crystal	space group	system	method	remark	highest phonon wavenumber at q = 0 (without LO–TO splitting) [cm-1]
ordered In0.4Ga0.6P0.4As0.6	Imm2	-1% biaxial strain in the (001) plane	PET-MAD-S 1.6 (machine-learned potential)	without LO-TO splitting	352
hcp potassium	-	-	PET-OMAD-S (machine-learned potential)	without LO-TO splitting	80
Au5InF8	I-4	on the lattice of Ag5InF8	DFT-PBEsol	without LO-TO splitting	493
Ru2CuAl3	Cmmm	at 5 GPa	hybrid DFT (HSE06)	without LO-TO splitting	409
Cd4HgSSe4	R3m	-0.8% biaxial strain in the (0001) plane	Stillinger-Weber (force field)	without LO-TO splitting	361
RuCuZnSn	F-43m	-	MACE-MPA-0 (machine-learned potential)	without LO-TO splitting	178
Nb2RuNi	P4/mmm	on the lattice of W2RuNi	BEEF-vdW	without LO-TO splitting	291
HfRuRhGa	F-43m	-	DFT (r2SCAN)	without LO-TO splitting	216